Calculated properties

| compound | space group | case | theory | remark | magnetization M [μB/atom] |
|---|---|---|---|---|---|
| Al2CoIr | P4/mmm, tetragonal | 1/1 superlattice | HSE06 | - | 0.19 |
| FeMnNi4Pt2 | P-4m2, tetragonal | 1/1 superlattice | OFR2 | - | 1.25 |
| CoGaMnMo | F-43m, cubic | - | r2SCAN | doubtful | 0.85 |
| Co3Mo2Nb | P-6m2, hexagonal | - | LDA | - | 0.19 |
| ClCrS | - | atomically thin sheet, 180°-twisted bilayer, Cl-on-Cl stacking | LAK | - | 1.00 |
| CoPd6Zn | P-6m2, hexagonal | 1/1 superlattice | AM05 | - | 0.39 |
| BiGd2O2 | I4/mmm, tetragonal | - | PBEsol+SOC | - | 2.77 |
| Br3CsMn | P63/mmc, hexagonal | - | HSE06 | not the ground state | 1.00 |
| FeNiZn4CdAg | Pmm2 | 2 + 2 superlattice | PBEsol | doubtful | 0.29 |
| CoW4 | I4/m, tetragonal | - | PBEsol | - | 0.33 |
| Al2Cu4MnZn | P4/mmm, tetragonal | - | r2SCAN | - | 0.46 |
| Ir5Mn | Cmmm, orthorhombic | - | BEEF-vdW | - | 0.31 |
| Y2FeAu | P4/mmm | - | LDA (VWN) | doubtful | 0.00 |
| Eu2Ir3Pt | R-3m | - | PBEsol | - | 2.15 |
| Ba2Co3Rh3Pb4 | P6/mmm | 1 + 1 superlattice | HSE06 | doubtful | 0.52 |
| GaNiV6 | Pm-3, cubic | 1/1 superlattice | LDA | - | 0.00 |
| Cd4CoCu3 | P4/mmm, tetragonal | - | r2SCAN | - | 0.21 |
| FeIr4ZnGa2 | P4/mmm | - | HISS | - | 0.56 |
| CuO3Pr | R-3c, rhombohedral | - | MS-PBEl | - | 0.38 |
| Co2GeMn2Si | P-6m2, hexagonal | 1/1 superlattice | PBEsol | - | 0.87 |
| CoTi | Pm-3m, cubic | - | PBEsol | - | 0.36 |
| WPtRhCo | Ama2 | 1 + 1 superlattice | rev-vdW-DF2 | - | 0.19 |
| Ce2O3 | P-3m1 | - | r2SCAN | - | 0.40 |
| MnZnMo2O8 | P2 | 1 + 1 superlattice | r2SCAN | - | 0.42 |
| GaMnSm | P4/nmm, tetragonal | - | PBEsol+SOC | - | 2.90 |
| Hf8MoV | P21/m, monoclinic | 2/2 superlattice | r2SCAN | - | 0.21 |
| Sc4Mn2Fe2Si3Ge | Pm | 4 + 4 superlattice | HSE06 | - | 1.08 |
| As2CrMn | Pmn21, orthorhombic | - | HSE06 | doubtful: it relaxed to a cell whose proportions differ from the given one's by over 8% | 1.75 |
| Ir3PtCo2 | P3m1 | - | TASK | - | 0.75 |
| Gd3InO | Pm-3m, cubic | - | PBEsol | - | 4.22 |
| Cu4In2MnZn | P4/mmm, tetragonal | - | HISS | - | 0.55 |
| ScTiRuCo | P4mm | - | TM | - | 0.08 |